Simulation summary

| crystal | symmetry | theory | result |
|---|---|---|---|
| LaOI | P4/nmm | r²SCAN+rVV10 | single-axis rms displacement u_rms (La, 298 K) 0.085 Å; single-axis rms displacement u_rms (O, 298 K) 0.094 Å; single-axis rms displacement u_rms (I, 298 K) 0.113 Å |
| MgMn5Se6 | C2/m | r2SCAN meta-GGA | single-axis rms displacement u_rms (Mg, 298 K) 0.109 Å; single-axis rms displacement u_rms (Mn, 298 K) 0.113 Å; single-axis rms displacement u_rms (Se, 298 K) 0.092 Å |